First-principles data

SiO2 (Pna21) by PBE => average electron effective mass 0.55 m_0; vs expt.: SiO2 (amorphous): electron mass = 0.5 m_e (film, tunnelling effective mass, thermally grown thin oxide, Fowler-Nordheim tunnelling)
tetragonal WReO6 (P4/mmm, #123) by PBE (remark: doubtful) => shortest O–X distance (X in the first shell) 1.872 Å
monoclinic HfTiMo2Si8 (Pm, #6) by r2SCAN => formation energy per atom -0.32 eV per atom
rhombohedral RhCu (R-3m, #166) by PBEsol => DOS near EF (about ±0.2 eV) 1.341 states/eV per atom, average electron speed at the Fermi level 3.388 10⁵ m/s